First-principles data

formula & space group & system & theory & remark & result & observed \\
\hline
YSAG (yttrium scandium aluminum garnet) & - & point defect Sc$_{\mathrm{Al}}^{0}$, 80-atom cell & DD-PBE0 & - & computed widest band gap in the vicinity of the Fermi level 7.253 eV; computed energy gap between occupied and unoccupied states 7.253 eV & undoped Y3Sc2Al3O12 (garnet, Ia-3d): band gap 6.0 eV (298 K) \\
Nb$_5$BGe$_3$ & P6$_3$/mcm & point defect Va$_{\mathrm{Ge}}^{0}$, 36-atom cell & PBEsol & - & density of electronic states g(E) within roughly 0.4 eV on either side of the Fermi level 0.498 states/eV per atom & - \\
tantalum niobium carbide Ta$_3$NbC & P$\bar{1}$ & point defect Va$_{\mathrm{Ta}}^{0}$ (site 2 of 3), 30-atom cell, from the pure elements & r2SCAN & - & E$_f$ 4.3 eV & - \\
GeSiC & Cm & point defect Va$_{\mathrm{Si}}^{0}$ (next to 2 C), 36-atom cell & r2SCAN+SOC & - & density of electronic states g(E) within roughly 0.4 eV on either side of the Fermi level 0.176 states/eV per atom & - \\
tantalum niobium nitride Ta$_2$Nb$_5$N$_7$ & P$\bar{6}$m2 & - & PBEsol & - & formation energy -1.3 eV atom⁻¹ & - \\
ZnCaPH(11$\bar{2}$0) & P6$_3$mc & 6.0 Å film & BLYP & - & ionization potential (IP) 3.9 eV & - \\
Mg$_2$GeSiN$_4$ & Pmn2$_1$ & point defect In$_{\mathrm{Si}}$, 1 in 4 & r2SCAN & - & energy of substitution 5.3 eV & - \\
cobalt metaborate (CoB$_2$O$_4$) & C2/c & point defect Sb$_{\mathrm{Co}}$, 25% Sb & PBEsol & not the ground state & computed energy gap between occupied and unoccupied states 0.392 eV & - \\
Ti$_4$C$_2$SbP(11$\bar{2}$0) & P$\bar{6}$m2 & 4.8 Å film & PBEsol & - & surface energy 2.3 J/m² & - \\
D019 Co$_3$W & - & point defect Ge$_{\mathrm{W}}$, 1 in 6 & PBEsol+DMFT & - & largest persistent d-electron local moment in the paramagnet 0.232 Bohr magnetons; maximum short-time (τ = 0) d-shell moment 1.456 Bohr magnetons & - \\
orthorhombic lanthanum yttrium oxide & Pnma & point defect Ba$_{\mathrm{Y}}$, 12.5% Ba & optB88-vdW & - & total spin magnetic moment of the cell 1 Bohr magnetons; maximum spin magnetic moment on a single atom 0.549 Bohr magnetons & - \\
Ba-Sr-Ag-Zn compound BaSrAg$_8$Zn$_2$ & P$\bar{6}$m2 & - & r2SCAN+SOC & - & computed band-gap energy 0.0 eV & - \\
Hf4PdGa & P4/mcc & - & r2SCAN+D3(BJ)-ATM & - & density of electronic states g(E) within roughly 0.4 eV on either side of the Fermi level 0.949 states/eV per atom & - \\
Au2Cu3 & P4/m & Ag substituting for Au, 1 in 12 & r2SCAN & - & density of electronic states g(E) within roughly 0.4 eV on either side of the Fermi level 0.276 states/eV per atom & - \\
Zn-Al compound ZnAl & P4/nmm & - & HISS & doubtful & density of electronic states g(E) within roughly 0.2 eV on either side of the Fermi level 0.226 states/eV per atom; average Fermi velocity 13.64 10⁵ m/s & - \\
Sn3SiGe4 & Cm & neutral Ge vacancy (site 8 of 8), 48-atom cell, from the pure elements & r2SCAN+SOC & doubtful: it includes the strain energy of another functional's geometry & E$_f$ 2.0 eV & - \\
W-Ni-Cu compound WNi$_2$Cu & P4/mmm & - & r2SCAN & - & cell length a 2.653 Å; lattice parameter c 6.852 Å; calculated density 12.56 g/cm^3; mean nearest-neighbour distance 2.509 Å; shortest interatomic distance 2.478 Å & - \\
calcium gold silicide CaAu$_6$Si$_2$ & P4/mmm & point defect Cu$_{\mathrm{Au}}$ (14-fold site), 1 in 24 & r2SCAN & - & density of electronic states g(E) within roughly 0.4 eV on either side of the Fermi level 0.282 states/eV per atom & - \\
Ti-Nb-Al compound TiNbAl$_2$ & I$\bar{4}$m2 & - & vdW-DF3-opt1 & - & density of electronic states g(E) within roughly 0.4 eV on either side of the Fermi level 0.667 states/eV per atom & - \\
palladium nickel boride PdNi$_2$B & Cmcm & (010) surface plane, 8.3 Å film & PBEsol & - & surface energy 2.1 J/m² & - \\
W-Ru compound WRu & Pmma & - & r2SCAN & - & cell length a 4.409 Å; length of lattice vector b 2.830 Å; lattice parameter c 4.738 Å; calculated density 16.00 g/cm^3; mean nearest-neighbour distance 2.685 Å; mean bond length at the Ru site for 12-fold coordination 2.759 Å & - \\
iron(II) pyrophosphate (Fe$_2$P$_2$O$_7$) & P2$_1$/c & point defect Cu$_{\mathrm{i}}^{0}$, 44-atom cell & r2SCAN & - & greatest distance moved by any host atom 0.936 Å & - \\
sodium barium tantalum oxide NaBaTa$_2$O$_6$ & C2/m & point defect C$_{\mathrm{O}}$ (site 2 of 2), 1 in 18 & HSE06 & - & energy of substitution 5.5 eV & - \\
ruthenium dinitride (RuN$_2$) & Pnnm & - & optPBE-vdW & - & density of electronic states g(E) within roughly 0.2 eV on either side of the Fermi level 0.429 states/eV per atom & - \\
Mg14SiSb & P-6m2 & Li substituting for Mg (next to 10 Mg and 2 Sb), 2.38% Li & revTPSS & - & density of electronic states g(E) within roughly 0.4 eV on either side of the Fermi level 0.380 states/eV per atom & - \\
thallium indium chloride TlInCl$_6$ & C2 & - & r2SCAN & doubtful: it includes the strain energy of another functional's geometry & formation energy -1.1 eV atom⁻¹ & - \\
Ba-Pd-Ag compound Ba$_3$Pd$_2$Ag$_7$ & C2/m & point defect Pd$_{\mathrm{Ag}}^{0}$ (6-fold site), 36-atom cell, from the pure elements & MACE-MPA-0 (machine-learned potential) & - & E$_f$ -0.7 eV & - \\
calcium scandium boride CaScB$_4$ & P6/mmm & (11$\bar{2}$0) surface plane, 7.9 Å film & PBEsol & - & surface energy 2.3 J/m² & - \\
Mg4Ag5Zn & - & (110) film, about 9 Å thick, with Al for the outermost Mg & r2SCAN & - & work function Φ 4.6 eV & - \\
CuNaClI & P3m1 & point defect Na$_{\mathrm{i}}^{0}$, 36-atom cell & PBEsol & - & greatest distance moved by any host atom 2.350 Å & - \\
gallium aluminum phosphide Ga$_2$AlP$_3$ & Cc & (010) surface plane, 5.8 Å film & HSEsol & - & ionization potential (IP) 6.0 eV & - \\
cerium nickel aluminum silicide CeNiAlSi$_3$ & Cmcm & - & HSE06 & - & mean atomic volume 16 Å3/atom & - \\